Simulation summary

We ran r²SCAN on HfAl<sub>6</sub>Sr<sub>7</sub>O<sub>18</sub> (R-3) and found that its formation energy per atom is -3.24 eV/atom. When InZnSbTe (R3m) is calculated with G0W0 with spin-orbit coupling, the theoretical band gap is 0.87 eV. When ZnNaSb (Pnma) is calculated with G0W0@r2SCAN (with r2SCAN's spin-orbit coupling added), the theoretical direct QP gap (G₀W₀+SOC) is 0.84 eV and the theoretical difference between the direct and fundamental band gaps (G0W0+SOC) is 0.11 eV. We ran r²SCAN on CaYHf2N4 (R-3m) and found that its D<sub>calc</sub> is 8.72 g/cm³, its energy above the lowest-energy combination of other phases is -9 meV atom⁻¹ and its density of states at the Fermi level is 0.15 per eV per atom. When CaAg2Te2 (P-3m1) is calculated with G0W0@r2SCAN (with r2SCAN's spin-orbit coupling added), the theoretical direct QP gap (G₀W₀+SOC) is 1.79 eV and the theoretical difference between the direct and fundamental band gaps (G0W0+SOC) is 0.00 eV. When CdSe (P63mc) is measured, the formation enthalpy is -144.8 kJ/mol. We ran HSE06 on CdSe (Pa-3) and found that its formation energy per atom is -0.66 eV/atom. We ran r2SCAN+rVV10 on the (100) facet of AlC$_{6}$Cs$_{2}$N$_{6}$Re (Fm$\bar{3}$m) and found that its surface energy γ is 0.68 J/m². We ran r2SCAN+U on V<sub>2</sub>BaLiSi<sub>4</sub>O<sub>12</sub> (P2<sub>1</sub>/m) and found that its largest atom-resolved magnetic moment is 1.82 μ_B, its μ<sub>0M</sub> is 0.00 T and its FM stabilisation energy against the most favourable competing order is -13.6 meV per magnetic atom. When Se<sub>2</sub>S (C2) is calculated with r2SCAN+rVV10, the lattice thermal conductivity along the most conductive direction at 300 K (BTE, r2SCAN) is 2.25 W/m·K. When the (102) surface of BiZnSrH (P4/nmm) is calculated with r²SCAN, the ionisation energy is 3.43 eV. In experiments on TiCoO3 (R-3), the band gap is 2.25 eV. When TiCoO<sub>3</sub> (R3c) is calculated with HSE06, the theoretical band gap is 3.30 eV. We ran r²SCAN on ScHf2Ta4Nb8 (I4/m) and found that its theoretical band gap is 0.00 eV. We ran r2SCAN+U, harmonic on YVO4 (I41/amd) (element: V) and found that its single-axis r.m.s. atomic displacement √⟨u²⟩ of V at T = 298 K (r2SCAN with Hubbard U) is 0.067 Å. When RuZr<sub>3</sub>C (P4/mmm) is calculated with GGA-PBEsol, the G-modulus is 82 GPa and the Young's modulus E is 213 GPa. We ran r²SCAN on B<sub>5</sub>PS (P6<sub>3</sub>mc) and found that its formation energy per atom is -0.30 eV/atom. We ran r²SCAN on K3AgCO3 (P63/mmc) and found that its D<sub>calc</sub> is 2.21 g/cm³, its energy above the lowest-energy combination of other phases is 294 meV atom⁻¹, its crystal binding energy relative to isolated atoms is 3.84 eV/atom and its density of states at the Fermi level is 0.18 per eV per atom. We ran r²SCAN on TaAl<sub>2</sub>LiN<sub>4</sub> (Pmn2<sub>1</sub>) and found that its ε<sub>∞</sub> is 4.89, its min ω<sub>opt</sub>(Γ) is 136 1/cm, its ω<sub>max</sub>(Γ) with LO–TO splitting is 926 1/cm and its mean polar phonon frequency is 547 1/cm. We ran r²SCAN on CrLi<sub>2</sub>O<sub>3</sub> (C2/m) and found that its magnetic moment is 0.00 μ_B/atom. We ran r²SCAN on Al<sub>3</sub>Ni<sub>2</sub>Mn (P4/mmm) and found that its G-modulus is 79 GPa and its Young's modulus E is 196 GPa. We ran r2SCAN, for the best-conducting or the mean polarisation on Sc<sub>4</sub>Ca<sub>6</sub>Li<sub>2</sub>O<sub>11</sub> (P-3m1) and found that its ħω at interband Im ε = 1 (best-conducting or mean polarization) is 0.38 eV and its lowest plasmon energy ħω_p (highest-conductivity or averaged polarization) is 0.72 eV. We ran phonons alone in r2SCAN, at 300 K on Ti6Si2C (P-62m) and found that its electronic mean free path ℓ at T = 300 K calculated with r²SCAN is 10.5 nm. When Ni<sub>3</sub>ZnO<sub>7</sub> (R-3) is calculated with r2SCAN+U, the average sound velocity v<sub>m</sub> is 2.96 km s⁻¹, the max. P-wave velocity V<sub>P</sub> over all directions is 8.04 km s⁻¹, the minimum sound velocity over all directions is 1.71 km s⁻¹, the longitudinal acoustic impedance of the polycrystalline aggregate is 31.7 MRayl and the minimum lattice thermal conductivity at 300 K (Cahill model) is 1.21 W/m·K. When TaMnTe (F-43m) is calculated with r2SCAN+rVV10, the mean atomic volume is 17.3 A^3/atom. When the (210) surface of CaH<sub>2</sub> (P4<sub>2</sub>/mnm) is calculated with r²SCAN, the surface energy γ is 0.43 J/m².